Task: estimate the r2SCAN+rVV10 result for Ti4PtS10 (space group C2/m).
Answer: theoretical Eg^dir 0.512 eV

Q: What does HSE12 give for CaBa2Se2F2 (space group P-4m2, tetragonal)?
A: The theoretical Eg^dir is 4.067 eV.